DFT results

[r2SCAN meta-GGA] dilute alloy of Se in Cu: change in stacking fault energy per unit solute concentration = -9.558 mJ/m² per at.%, stacking-fault energy γSF of the unalloyed metal = 51.074 mJ/m², volume change per solute atom = 7.649 Å³
[r2SCAN meta-GGA] dilute alloy of Mn in Au: change in stacking fault energy per unit solute concentration = 0.444 mJ/m² per at.%, stacking-fault energy γSF of the unalloyed metal = 32.428 mJ/m², volume change per solute atom = -1.854 Å³
[r2SCAN meta-GGA] dilute alloy of Pd in Au: change in stacking fault energy per unit solute concentration = 2.693 mJ/m² per at.%, stacking-fault energy γSF of the unalloyed metal = 32.428 mJ/m², volume change per solute atom = -2.882 Å³
[r2SCAN meta-GGA] dilute alloy of Ag in Ru: change in stacking fault energy per unit solute concentration = -42.247 mJ/m² per at.%, stacking-fault energy γSF of the unalloyed metal = 702.062 mJ/m², volume change per solute atom = 3.072 Å³
[r2SCAN meta-GGA] dilute alloy of Ba in Ru: change in stacking fault energy per unit solute concentration = -57.818 mJ/m² per at.%, stacking-fault energy γSF of the unalloyed metal = 702.062 mJ/m², volume change per solute atom = 12.670 Å³
[r2SCAN meta-GGA] dilute alloy of In in Cu: change in stacking fault energy per unit solute concentration = -5.082 mJ/m² per at.%, stacking-fault energy γSF of the unalloyed metal = 51.074 mJ/m², volume change per solute atom = 9.811 Å³
[r2SCAN meta-GGA] Rh in Ru: change in stacking fault energy per unit solute concentration = -7.735 mJ/m² per at.%, stacking-fault energy γSF of the unalloyed metal = 702.062 mJ/m², volume change per solute atom = 0.180 Å³
[r2SCAN meta-GGA] dilute alloy of Sc in Ru: change in stacking fault energy per unit solute concentration = -36.652 mJ/m² per at.%, stacking-fault energy γSF of the unalloyed metal = 702.062 mJ/m², volume change per solute atom = 4.903 Å³
[r2SCAN meta-GGA] K in Ru: change in stacking fault energy per unit solute concentration = -75.213 mJ/m² per at.%, stacking-fault energy γSF of the unalloyed metal = 702.062 mJ/m², volume change per solute atom = 9.027 Å³
[r2SCAN meta-GGA] dilute alloy of Li in Ag: change in stacking fault energy per unit solute concentration = -0.189 mJ/m² per at.%, stacking-fault energy γSF of the unalloyed metal = 18.212 mJ/m², volume change per solute atom = -2.416 Å³
[r2SCAN meta-GGA] dilute alloy of W in Au: change in stacking fault energy per unit solute concentration = 4.327 mJ/m² per at.%, stacking-fault energy γSF of the unalloyed metal = 32.428 mJ/m², volume change per solute atom = -1.040 Å³
[r2SCAN meta-GGA] dilute alloy of Hg in Ti: change in stacking fault energy per unit solute concentration = -22.115 mJ/m² per at.%, stacking-fault energy γSF of the unalloyed metal = 349.498 mJ/m², volume change per solute atom = 1.840 Å³
[r2SCAN meta-GGA] dilute alloy of Zn in Ru: change in stacking fault energy per unit solute concentration = -38.236 mJ/m² per at.%, stacking-fault energy γSF of the unalloyed metal = 702.062 mJ/m², volume change per solute atom = 0.330 Å³
[r2SCAN meta-GGA] dilute alloy of Ge in Ru: change in stacking fault energy per unit solute concentration = -37.268 mJ/m² per at.%, stacking-fault energy γSF of the unalloyed metal = 702.062 mJ/m², volume change per solute atom = 0.906 Å³
[r2SCAN meta-GGA] dilute alloy of Ru in Au: change in stacking fault energy per unit solute concentration = 5.122 mJ/m² per at.%, stacking-fault energy γSF of the unalloyed metal = 32.428 mJ/m², volume change per solute atom = -2.459 Å³
[r2SCAN meta-GGA] dilute alloy of Li in Ti: change in stacking fault energy per unit solute concentration = -0.380 mJ/m² per at.%, stacking-fault energy γSF of the unalloyed metal = 349.498 mJ/m², volume change per solute atom = -1.914 Å³